Calculations on CrAl (Fd-3m, #227) (ε_biax = +3% in the (110) plane) with LDA yield a net magnetization of 0.00 μB/atom. Calculations on trichromium dicarbide (P4/mbm, #127) with TM (remark: doubtful: the cell's symmetry or starting geometry may have kept it from a lower structure) yield a density of states within about 0.2 eV of the Fermi energy of 0.870 states/eV per atom. Calculations on Sc2FeGaC (P4/mmm, #123) with HSE06 yield a formation enthalpy of -0.27 eV atom⁻¹. Calculations on FePd6Ir (P4/mmm, #123) with MACE-MPA-0 (machine-learned potential) yield a formation enthalpy of 0.03 eV atom⁻¹. Calculations on Pb4CdTe5 (C2/m, #12) (pressurized to 1.5 GPa) with GFN1-xTB (tight binding) yield a cell volume per atom of 29.4 Å³/atom. With HSE06, we obtain for Mn2CrGeS6 (R3) a net magnetization of 1.11 μB/atom. Calculations on ordered Hf0.5Ti0.5VN2 (Pmm2, #25) (uniaxial strain ∥ [001]: +1.6%, transverse dimensions constant) with r2SCAN yield a mean nearest-neighbour (NN) spacing of 2.088 angstrom, a shortest Ti–X distance (X in the first shell) of 2.067 angstrom and a distance from Ti to its farthest first-shell neighbor of 2.223 angstrom. Calculations on Cd3SbBr3 (Pm) with r2SCAN yield a harmonic mean of the directional hole effective masses of 0.248 m_0.